Calculations on cubic Be17Sr12O29 (F-43m) with r2SCAN yield a calculated density of 3.59 g/cm³, a formation energy with respect to competing phases of 6 meV atom⁻¹ and a cohesion energy of 5.87 eV/atom.
With r2SCAN, we obtain for trigonal divanadium carbide (P-31m) a calculated density of 5.84 g/cm³, a formation energy with respect to competing phases of 14 meV atom⁻¹, a cohesion energy of 6.21 eV/atom and an electronic density of states at the Fermi level N(EF) of 0.43 per eV per atom. In the lab, V2C (hexagonal, P63/mmc) shows a density of 5.75 g/cm³ (theoretical (fully dense)).
With r2SCAN, we obtain for orthorhombic ordered Mg0.5Zn0.5Se (Pmc21) a calculated density of 4.19 g/cm³, a formation energy with respect to competing phases of 16 meV atom⁻¹ and a cohesion energy of 3.21 eV/atom.
Calculations on orthorhombic CrLaB4 (Pbam) with r2SCAN yield a calculated density of 5.89 g/cm³, a formation energy with respect to competing phases of 39 meV atom⁻¹, a cohesion energy of 5.86 eV/atom and an electronic density of states at the Fermi level N(EF) of 0.05 per eV per atom.
With PBEsol, we obtain for rhombohedral In14HgSe14 (R3) a calculated density of 5.35 g/cm³ and a formation energy with respect to competing phases of 33 meV atom⁻¹.
Calculations on tetragonal ordered In0.25Al0.75N (I-42m) with r2SCAN yield a calculated density of 4.53 g/cm³, a formation energy with respect to competing phases of 54 meV atom⁻¹ and a cohesion energy of 5.24 eV/atom.
With r2SCAN+U, we obtain for BaBi2O4 (C2/c) a calculated density of 6.69 g/cm³ and a formation energy with respect to competing phases of 31 meV atom⁻¹.
Calculations on cubic lanthanum hexaboride (Pm-3m) with r2SCAN yield a calculated density of 4.73 g/cm³, a cohesion energy of 6.50 eV/atom and an electronic density of states at the Fermi level N(EF) of 0.113 per eV per atom. In experiments on it, the density is 4.61 g/cm³ (cubic) and the cohesive energy is 6.249 eV per atom (atomisation enthalpy at 298 K, laser-induced fluorescence).
Calculations on 1T-HfSe2 (P-3m1) with r2SCAN+D4 yield a calculated density of 7.24 g/cm³ and a formation energy with respect to competing phases of -222 meV atom⁻¹. As measured, HfSe2 (P-3m1) has a density of 7.46 g/cm³.
Calculations on tetragonal Ga2Ta (I4/mmm) with r2SCAN yield a calculated density of 10.99 g/cm³, a formation energy with respect to competing phases of 294 meV atom⁻¹, a cohesion energy of 4.51 eV/atom and an electronic density of states at the Fermi level N(EF) of 0.64 per eV per atom.
Calculations on BiAuSe2 (P2/m) with r2SCAN+rVV10 yield a calculated density of 8.98 g/cm³, a formation energy with respect to competing phases of 134 meV atom⁻¹ and a cohesion energy of 3.10 eV/atom.
With r2SCAN, we obtain for hexagonal NiScAs (P-62m) a calculated density of 6.51 g/cm³, a formation energy with respect to competing phases of 39 meV atom⁻¹, a cohesion energy of 4.90 eV/atom and an electronic density of states at the Fermi level N(EF) of 0.27 per eV per atom.
With r2SCAN, we obtain for LiY9W4O24 (P-1) a calculated density of 6.33 g/cm³, a formation energy with respect to competing phases of 54 meV atom⁻¹ and a cohesion energy of 6.91 eV/atom.
With PBEsol, we obtain for CaNiIr (Imma) a calculated density of 10.03 g/cm³, a formation energy with respect to competing phases of 21 meV atom⁻¹ and an electronic density of states at the Fermi level N(EF) of 0.73 per eV per atom.
With r2SCAN, we obtain for ScHf6TaGe16 (P1) a calculated density of 9.64 g/cm³, a formation energy with respect to competing phases of 30 meV atom⁻¹, a cohesion energy of 5.12 eV/atom and an electronic density of states at the Fermi level N(EF) of 0.27 per eV per atom.
Calculations on Ba2GaTaO6 (Fm-3m) with r2SCAN yield a calculated density of 7.88 g/cm³, a formation energy with respect to competing phases of -13 meV atom⁻¹ and a cohesion energy of 6.20 eV/atom.
Calculations on triclinic MnFeTiSb2P6O24 (P1) with r2SCAN+U yield a calculated density of 3.63 g/cm³ and a formation energy with respect to competing phases of 29 meV atom⁻¹.
Calculations on In2Zr6P3Se6 (P63/m) with r2SCAN yield a calculated density of 5.56 g/cm³, a formation energy with respect to competing phases of 4 meV atom⁻¹, a cohesion energy of 5.17 eV/atom and an electronic density of states at the Fermi level N(EF) of 0.32 per eV per atom.
Calculations on tetragonal Zn2Pt17Mg30 (P-4m2) with r2SCAN yield a calculated density of 8.07 g/cm³, a formation energy with respect to competing phases of 43 meV atom⁻¹, a cohesion energy of 3.79 eV/atom and an electronic density of states at the Fermi level N(EF) of 0.31 per eV per atom.
With r2SCAN, we obtain for hexagonal Mo4V2N7 (P63mc) a calculated density of 7.94 g/cm³, a formation energy with respect to competing phases of 86 meV atom⁻¹, a cohesion energy of 5.76 eV/atom and an electronic density of states at the Fermi level N(EF) of 0.24 per eV per atom.
With r2SCAN, we obtain for triclinic Sn3In4O12 (P-1) a calculated density of 7.23 g/cm³, a formation energy with respect to competing phases of 39 meV atom⁻¹ and a cohesion energy of 4.63 eV/atom. Experimentally, Sn3In4O12 (rhombohedral, fluorite-related, R-3) has a density of 7.3 g/cm³ (theoretical (X-ray) density).
With r2SCAN, we obtain for Zr14C10O2N3 (P-3m1) a calculated density of 6.62 g/cm³, a formation energy with respect to competing phases of 50 meV atom⁻¹, a cohesion energy of 7.54 eV/atom and an electronic density of states at the Fermi level N(EF) of 0.17 per eV per atom.
Calculations on HgBe7Te8 (C2) with r2SCAN yield a calculated density of 5.56 g/cm³, a formation energy with respect to competing phases of 21 meV atom⁻¹ and a cohesion energy of 3.24 eV/atom.
With r2SCAN+rVV10, we obtain for Sr3MgCdSb2Te2 (P2/m) a calculated density of 5.00 g/cm³, a formation energy with respect to competing phases of 1 meV atom⁻¹ and a cohesion energy of 3.52 eV/atom.